Computed values

At the GGA-PBE level, AuNaO (space group Cmme, No. 67) (remark: doubtful: it includes the strain energy of another functional's geometry) shows an energy of formation of -0.75 eV per atom.

According to LDA, GaAlB4N6 (space group Pm, No. 6) ((1+1) SL) (remark: doubtful: it includes the strain energy of another functional's geometry) has an energy of formation of -1.05 eV per atom.

At the SevenNet-0 (machine-learned potential) level, MgNa2GeO4 (space group C2/m, No. 12) shows an energy of formation of -1.98 eV per atom.

According to GGA-PBEsol, HfSiC2 (space group P63mc, No. 186) has an energy of formation of 0.01 eV per atom.

According to PW91, InB2P2As (space group I-4m2, No. 119) (remark: doubtful: it includes the strain energy of another functional's geometry) has an energy of formation of 0.05 eV per atom.

At the GGA-PBEsol level, CuTaS2 (space group P63mc, No. 186) (remark: doubtful: it includes the strain energy of another functional's geometry) shows an energy of formation of -0.86 eV per atom.

At the PET-OMat-S (machine-learned potential) level, Sn2Cs2IBr4Cl (space group P4/mmm, No. 123) ((1+1) SL) shows an energy of formation of -1.36 eV per atom.

At the r2SCAN+rVV10 level, a 2D slab of SbGaSe2S (remark: doubtful: it includes the strain energy of another functional's geometry) shows an energy of formation of -0.36 eV per atom.

According to TPSS, Mg3SSe2 (space group I-4m2, No. 119) (remark: doubtful: it includes the strain energy of another functional's geometry) has an energy of formation of -1.38 eV per atom.

At the GGA-PBEsol level, NaAsSe2 (space group Cm, No. 8) shows an energy of formation of -0.49 eV per atom.

At the PET-MAD-S 1.6+D3(BJ) (machine-learned potential) level, a 2D slab of hafnium disulfide (HfS2) shows an energy of formation of -1.82 eV per atom.

According to GGA-PBEsol, Hg4K3CsSb4 (space group P2/m, No. 10) (remark: doubtful: it includes the strain energy of another functional's geometry) has an energy of formation of -0.36 eV per atom.

According to PET-MAD-S 1.6 (machine-learned potential), a 2D slab of ZrSeTe (remark: doubtful: it includes the strain energy of another functional's geometry) has an energy of formation of -1.30 eV per atom.

According to rSCAN, PdPtFe2 (space group Pmmm, No. 47) (remark: doubtful: it includes the strain energy of another functional's geometry) has an energy of formation of -0.22 eV per atom.

At the GGA-PBEsol level, LiBiTiSnO6 (space group R3) (1 + 1 superlattice) shows an energy of formation of -2.05 eV per atom.

According to LDA, a 2D slab of molybdenum diselenide (MoSe2) has an energy of formation of -0.69 eV per atom.